DFT results

## C₁₀H₁₂Sb₂O₄ (P-1)
rVV10 results
formation energy: -0.23 eV/atom

## BaPbHgO₂Cl₂ (Cm)
hybrid DFT (HSE06) results
elastic Debye temperature: 166.1 K

## Hf₂WAl₂Ga (C2/m), sheared by +2.25% between the [001] and [010] axes
MS-B86bl results
calculated band gap: 0.00 eV

## MgCo₃V₄O₁₂ (Im-3)
PET-OMat-S (machine-learned potential) results
volume: 10.1 Å³/atom

## NiAuPd₃In (P-6m2)
RPA@r²SCAN results
formation energy: -0.21 eV/atom

## CrGaF₆ (P-3)
DFT (PBEsol) results
remark: doubtful
electron effective mass: 7.17 m_e

## Y2MoCo2 (Immm)
DFT (r2SCAN) results
volume: 18.6 Å³/atom

## Cd₂SeTe (P-4m2), +3% uniaxial strain parallel to [100]
DFT (r2SCAN) results
electron effective mass: 0.09 m_e